Calculated properties

BaBi2O6 in Fddd, holes
functional: r²SCAN + spin-orbit coupling
thermoelectric power at 900 K and a carrier density of 1e+18 cm⁻³: 825 μV/K
thermoelectric power at 900 K and a carrier density of 1e+19 cm⁻³: 628 μV/K
thermoelectric power at 900 K and a carrier density of 1e+20 cm⁻³: 431 μV/K
thermoelectric power at 900 K and a carrier density of 1e+21 cm⁻³: 243 μV/K

Ag2SiTe2Se in Cmc21, No. 36, positive charge carriers (holes)
functional: r²SCAN + spin-orbit coupling
remark: The undoped crystal's own electrons and holes change the coefficient by 10 μV/K or more up to 10¹⁸ per cm³ at 600 K and up to 10¹⁹ at 900 K, and the second set's often at heavier doping and lower temperature too. Those values hang on the gap, and on giving electrons and holes the same relaxation time. r2SCAN usually makes a gap too narrow. HSE06 gives these bands a gap of 1.03 eV
thermoelectric power at 900 K and a carrier density of 1e+18 cm⁻³: 33 μV/K
thermoelectric power at 900 K and a carrier density of 1e+19 cm⁻³: 424 μV/K
thermoelectric power at 900 K and a carrier density of 1e+20 cm⁻³: 270 μV/K
thermoelectric power at 900 K and a carrier density of 1e+21 cm⁻³: 115 μV/K

SrP2 in P21/c, holes
functional: r²SCAN + spin-orbit coupling
remark: The undoped crystal's own electrons and holes change the coefficient by 10 μV/K or more up to 10¹⁸ per cm³ at 900 K, and the second set's often at heavier doping and lower temperature too. Those values hang on the gap, and on giving electrons and holes the same relaxation time. r2SCAN usually makes a gap too narrow. HSE06 gives these bands a gap of 1.44 eV
thermoelectric power at 900 K and a carrier density of 1e+18 cm⁻³: 583 μV/K
thermoelectric power at 900 K and a carrier density of 1e+19 cm⁻³: 486 μV/K
thermoelectric power at 900 K and a carrier density of 1e+20 cm⁻³: 293 μV/K
thermoelectric power at 900 K and a carrier density of 1e+21 cm⁻³: 131 μV/K

La2Sr2O5 in Cmce, No. 64, positive charge carriers (holes)
functional: HSE06 + spin-orbit coupling
thermoelectric power at 900 K and a carrier density of 1e+18 cm⁻³: 784 μV/K
thermoelectric power at 900 K and a carrier density of 1e+19 cm⁻³: 586 μV/K
thermoelectric power at 900 K and a carrier density of 1e+20 cm⁻³: 388 μV/K
thermoelectric power at 900 K and a carrier density of 1e+21 cm⁻³: 196 μV/K